| compound | symmetry | system | method | remark | result |
|---|---|---|---|---|---|
| alpha-quartz GeO2 | P3121 | N on O's site next to Y on Ge's site, charge 0, spin 1, about C1 symmetry, nucleus: O with 2 Ge at 1.74 Å, 3.03 Å from the atom with the most spin | r2SCAN on HSE06 geometries | in a test radical the isotropic part was over 25% off the all-electron value | ¹⁷O hyperfine coupling (A_xx + A_yy + A_zz)/3 -4.97 MHz; ¹⁷O anisotropic hfi parameter (A∥ − a)/2 -1.23 MHz |
| alpha-quartz SiO2 | P3221 | Al on Si's site next to interstitial Li, charge +1, spin 1/2, about C1 symmetry, nucleus: O with 1 Si at 1.61 Å, 1 Al at 1.73 Å and 1 Li at 1.96 Å, 2.76 Å from the atom with the most spin | DD-PBE0 on HSE06 geometries | HSE06, which gave the structure, may spread the hole too far | ¹⁷O hyperfine coupling (A_xx + A_yy + A_zz)/3 -5.27 MHz; ¹⁷O anisotropic hfi parameter (A∥ − a)/2 -7.33 MHz; eQV_zz/h at the ¹⁷O nucleus -3.71 MHz; local spin population from Voronoi analysis 0.037 electrons |
| θ-aluminum(III) oxide | - | missing Al atom complexed with a Mg-for-Al substitution, charge -1, spin 3/2, on the Al site with 4 O at a mean 1.77 Å and the Al site with 6 O at a mean 1.93 Å, about Cs symmetry, nucleus: O with 3 Al at 1.93 to 1.97 Å, 8.94 Å from the atom with the most spin | r2SCAN on HSE06 geometries | the ground state is unsure; in a test radical the isotropic part was over 25% off the all-electron value | ¹⁷O hyperfine coupling (A_xx + A_yy + A_zz)/3 -33.3 MHz; ¹⁷O anisotropic hfi parameter (A∥ − a)/2 -38.2 MHz |
| monoclinic indium gallium zinc oxide (InGaZnO4) | P2/m | W-for-In substitution complexed with a N-for-O substitution, Ga and Zn ordered in rows, charge +1, spin 1/2, on the In site with 6 O at a mean 2.19 Å and the O site with 1 Ga and 3 In at a mean 2.15 Å, about Cs symmetry, nucleus: O with 1 Ga at 1.96 Å and 3 In at 2.18 to 2.22 Å, 4.09 Å from the atom with the most spin, mean of 2 alike | DFT-HSE06 | sensitive to the k-mesh | ¹⁷O hyperfine coupling (A_xx + A_yy + A_zz)/3 -7.29 MHz; ¹⁷O anisotropic hfi parameter (A∥ − a)/2 -1.19 MHz; eQV_zz/h at the ¹⁷O nucleus -1.54 MHz; EFG asymmetry (V_xx − V_yy)/V_zz 0.28; local spin population from Voronoi analysis 0.007 electrons; atomic s spin population ρ_s (PAW sphere) 0.001 electrons |
| HfO2 | Pca21 | Al on Hf's site next to interstitial H, charge -1, spin 1/2, about C1 symmetry, nucleus: O with 4 Hf at 2.10 to 2.27 Å, 2.27 Å from the atom with the most spin | DD-PBE0 on HSE06 geometries | this charge is never the stable one; the electron may be partly the host's own | ¹⁷O hyperfine coupling (A_xx + A_yy + A_zz)/3 -13.1 MHz; ¹⁷O anisotropic hfi parameter (A∥ − a)/2 -6.82 MHz; local spin population from Voronoi analysis 0.092 electrons |
| cubic magnesium monoxide (MgO) | Fm-3m | Ti-for-Mg substitution, charge 0, spin 1, about C2h symmetry, nucleus: O with 6 Mg at 2.10 to 2.11 Å, 4.7 Å from the atom with the most spin, mean of 12 alike | r2SCAN on HSE06 geometries | in a test radical the isotropic part was over 25% off the all-electron value | ¹⁷O hyperfine coupling (A_xx + A_yy + A_zz)/3 -0.42 MHz; ¹⁷O anisotropic hfi parameter (A∥ − a)/2 -0.13 MHz |
| HfZrO4 | Pc | La on Hf's site next to a vacancy of O, polar orthorhombic phase, Hf and Zr in alternate (001) planes, charge -2, spin 1/2, on the O site with 2 Hf and 1 Zr at a mean 2.11 Å, about C1 symmetry, nucleus: O with 2 Hf at 2.06 to 2.16 Å and 1 Zr at 2.12 Å, 4.78 Å from the atom with the most spin | DD-PBE0 on HSE06 geometries | - | ¹⁷O hyperfine coupling (A_xx + A_yy + A_zz)/3 -7.95 MHz; ¹⁷O anisotropic hfi parameter (A∥ − a)/2 -2.06 MHz; eQV_zz/h at the ¹⁷O nucleus 1.15 MHz; local spin population from Voronoi analysis 0.025 electrons |
| cubic Y2O3 | Ia-3 | F on O's site next to Zr on Y's site, charge +1, spin 1/2, on the Y site with 6 O at a mean 2.28 Å, about C1 symmetry, nucleus: O with 4 Y at 2.24 to 2.31 Å, 4.19 Å from the atom with the most spin | PBEsol on HSE06 geometries | - | ¹⁷O hyperfine coupling (A_xx + A_yy + A_zz)/3 -8.04 MHz; ¹⁷O anisotropic hfi parameter (A∥ − a)/2 -2.70 MHz; eQV_zz/h at the ¹⁷O nucleus -0.81 MHz; local spin population from Voronoi analysis 0.046 electrons |
| monoclinic ZrO2 | P21/c | Ga on Zr's site next to Sc on Zr's site, charge -1, spin 1/2, about C1 symmetry, nucleus: O with 1 Ga at 1.92 Å and 2 Zr at 2.03 to 2.15 Å, 2.73 Å from the atom with the most spin | DD-PBE0 on HSE06 geometries | this charge is never the stable one | ¹⁷O hyperfine coupling (A_xx + A_yy + A_zz)/3 -3.64 MHz; ¹⁷O anisotropic hfi parameter (A∥ − a)/2 -3.91 MHz; eQV_zz/h at the ¹⁷O nucleus -2.27 MHz; local spin population from Voronoi analysis 0.020 electrons |
| antiferrodistortive strontium titanium trioxide | - | Au-for-Ti substitution, charge 0, spin 1/2, about C1 symmetry, nucleus: O with 1 Ti at 1.97 Å, 1 Au at 1.99 Å and 3 Sr at 2.59 to 2.91 Å, 1.99 Å from the atom with the most spin | PBEsol on HSE06 geometries | this charge is never the stable one; some of the distortion may be the host's own | ¹⁷O hyperfine coupling (A_xx + A_yy + A_zz)/3 -12.0 MHz; ¹⁷O anisotropic hfi parameter (A∥ − a)/2 -4.01 MHz; eQV_zz/h at the ¹⁷O nucleus -7.82 MHz; local spin population from Voronoi analysis 0.023 electrons |
| beta-Ga2O3 | C2/m | Fe on Ga's site next to Li on Ga's site, charge -2, spin 5/2, on the Ga site with 6 O at a mean 2.00 Å and the Ga site with 6 O at a mean 2.00 Å, about C1 symmetry, nucleus: O with 2 Ga at 1.81 to 1.93 Å, 1 Fe at 2.01 Å and 1 Li at 2.28 Å, 2.01 Å from the atom with the most spin | DD-PBE0 on HSE06 geometries | - | ¹⁷O hyperfine coupling (A_xx + A_yy + A_zz)/3 -13.1 MHz; ¹⁷O anisotropic hfi parameter (A∥ − a)/2 -2.51 MHz; eQV_zz/h at the ¹⁷O nucleus 4.39 MHz; local spin population from Voronoi analysis 0.102 electrons |
| ZB gallium monoarsenide | - | O-for-As substitution complexed with a Be-for-Ga substitution, charge -1, spin 1/2, about Cs symmetry, nucleus: O with 1 Be at 1.62 Å and 2 Ga at 2.02 Å, part of the defect, 3.08 Å from the atom with the most spin | PBEsol on HSE06 geometries | this charge is never the stable one | ¹⁷O hyperfine coupling (A_xx + A_yy + A_zz)/3 -111 MHz; ¹⁷O anisotropic hfi parameter (A∥ − a)/2 -6.77 MHz; eQV_zz/h at the ¹⁷O nucleus 5.32 MHz; local spin population from Voronoi analysis 0.079 electrons |
| zinc-blende Si0.5Ge0.5 | - | O interstitial defect complexed with a F interstitial defect, an ordered alloy, charge 0, spin 1/2, about Cs symmetry, nucleus: O with 1 Si at 1.62 Å and 1 Ge at 1.86 Å, part of the defect, 2.61 Å from the atom with the most spin | PBEsol on HSE06 geometries | this charge is never the stable one; sensitive to the k-mesh | ¹⁷O hyperfine coupling (A_xx + A_yy + A_zz)/3 -34.0 MHz; ¹⁷O anisotropic hfi parameter (A∥ − a)/2 -2.41 MHz; eQV_zz/h at the ¹⁷O nucleus -5.10 MHz; local spin population from Voronoi analysis 0.027 electrons |
| zircon (ZrSiO4) | - | P-for-Si substitution complexed with a N-for-O substitution, charge -1, spin 1/2, about C1 symmetry, nucleus: O with 1 Si at 1.61 Å and 2 Zr at 2.19 to 2.20 Å, 2.2 Å from the atom with the most spin | PBEsol on HSE06 geometries | this charge is never the stable one | ¹⁷O hyperfine coupling (A_xx + A_yy + A_zz)/3 5.23 MHz; ¹⁷O anisotropic hfi parameter (A∥ − a)/2 -0.66 MHz; local spin population from Voronoi analysis 0.023 electrons |
| c-diindium trioxide | - | Co-for-In substitution, charge -1, spin 3/2, on the In site with 6 O at a mean 2.19 Å, about C2 symmetry, nucleus: O with 1 Co at 2.09 Å and 3 In at 2.16 to 2.19 Å, 2.09 Å from the atom with the most spin, mean of 2 alike | DD-PBE0 on HSE06 geometries | - | ¹⁷O hyperfine coupling (A_xx + A_yy + A_zz)/3 -12.8 MHz; ¹⁷O anisotropic hfi parameter (A∥ − a)/2 -2.08 MHz; eQV_zz/h at the ¹⁷O nucleus 1.34 MHz; local spin population from Voronoi analysis 0.039 electrons |
| hexagonal La2O3 | P-3m1 | N on O's site next to N on O's site, charge +3, spin 1/2, on the O site with 4 La at a mean 2.39 Å and the O site with 4 La at a mean 2.39 Å, about Ci symmetry, nucleus: O with 4 La at 2.38 to 2.46 Å, 2.87 Å from the atom with the most spin, mean of 2 alike | r2SCAN on HSE06 geometries | in a test radical the isotropic part was over 25% off the all-electron value | ¹⁷O hyperfine coupling (A_xx + A_yy + A_zz)/3 -3.97 MHz; ¹⁷O anisotropic hfi parameter (A∥ − a)/2 -2.21 MHz |
| zircon-type hafnium(IV) silicate | - | missing O atom complexed with an Y-for-Hf substitution, charge 0, spin 1/2, about Cs symmetry, nucleus: O with 1 Si at 1.63 Å and 2 Hf at 2.11 to 2.31 Å, 3.29 Å from the atom with the most spin, mean of 2 alike | r2SCAN on HSE06 geometries | this charge is never the stable one; in a test radical the isotropic part was over 25% off the all-electron value | ¹⁷O hyperfine coupling (A_xx + A_yy + A_zz)/3 -4.76 MHz; ¹⁷O anisotropic hfi parameter (A∥ − a)/2 -1.94 MHz |
| wurtzite zinc monoxide | P63mc | N-for-O substitution complexed with a Cu-for-Zn substitution, charge -1, spin 1/2, about C3v symmetry, nucleus: O with 4 Zn at 1.95 to 2.03 Å, 4.91 Å from the atom with the most spin, mean of 3 alike | DD-PBE0 on HSE06 geometries | - | ¹⁷O hyperfine coupling (A_xx + A_yy + A_zz)/3 -5.72 MHz; ¹⁷O anisotropic hfi parameter (A∥ − a)/2 -0.99 MHz; eQV_zz/h at the ¹⁷O nucleus 0.56 MHz; local spin population from Voronoi analysis 0.005 electrons |
| wurtzite gallium mononitride | P63mc | O-for-N substitution complexed with a Fe-for-Ga substitution, charge 0, spin 2, about Cs symmetry, nucleus: O with 3 Ga at 1.96 to 1.98 Å and 1 Fe at 2.20 Å, part of the defect, 2.2 Å from the atom with the most spin | DD-PBE0 on HSE06 geometries | - | ¹⁷O hyperfine coupling (A_xx + A_yy + A_zz)/3 -8.85 MHz; ¹⁷O anisotropic hfi parameter (A∥ − a)/2 -1.53 MHz; eQV_zz/h at the ¹⁷O nucleus 2.78 MHz; local spin population from Voronoi analysis 0.045 electrons |